Calculated properties

We ran binary-encounter-Bethe (BEB) theory on G0W0 levels//ωB97X-D3(BJ) on gaseous Ru(PH3) (name: (phosphine)ruthenium) (remark: not checked against measurements; G0W0's first level is far from the vertical ionization energy; a species has a lower, rearranged form) and found that its Maxwellian electron-impact ionization rate coefficient at T_e = 2 eV is 2.3e-15 m³/s, its Maxwellian electron-impact ionization rate coefficient at T_e = 3 eV is 1e-14 m³/s, its Maxwellian electron-impact ionization rate coefficient at T_e = 5 eV is 4e-14 m³/s and its Maxwellian electron-impact ionization rate coefficient at T_e = 10 eV is 1.4e-13 m³/s.
We ran binary-encounter-Bethe (BEB) theory on G0W0 levels//ωB97X-D3(BJ) on gaseous MoCpF (name: (cyclopentadienyl)fluoromolybdenum) (remark: not checked against measurements) and found that its Maxwellian electron-impact ionization rate coefficient at T_e = 2 eV is 1.6e-15 m³/s, its Maxwellian electron-impact ionization rate coefficient at T_e = 3 eV is 7.9e-15 m³/s, its Maxwellian electron-impact ionization rate coefficient at T_e = 5 eV is 3.6e-14 m³/s and its Maxwellian electron-impact ionization rate coefficient at T_e = 10 eV is 1.5e-13 m³/s.
We ran binary-encounter-Bethe (BEB) theory on Hartree-Fock orbitals with an ωB97M-V threshold on gaseous CoH(CO)2 (name: dicarbonylhydridocobalt) (remark: not checked against measurements; its ionization threshold is unsure) and found that its Maxwellian electron-impact ionization rate coefficient at T_e = 2 eV is 3.3e-16 m³/s, its Maxwellian electron-impact ionization rate coefficient at T_e = 3 eV is 2e-15 m³/s and its Maxwellian electron-impact ionization rate coefficient at T_e = 5 eV is 1.1e-14 m³/s.
We ran binary-encounter-Bethe (BEB) theory on G0W0 levels//ωB97X-D3(BJ) on gaseous MoO2EtCl (name: chloro(ethyl)dioxomolybdenum) (remark: not checked against measurements) and found that its Maxwellian electron-impact ionization rate coefficient at T_e = 2 eV is 2.1e-16 m³/s, its Maxwellian electron-impact ionization rate coefficient at T_e = 3 eV is 2.3e-15 m³/s, its Maxwellian electron-impact ionization rate coefficient at T_e = 5 eV is 1.8e-14 m³/s and its Maxwellian electron-impact ionization rate coefficient at T_e = 10 eV is 1e-13 m³/s.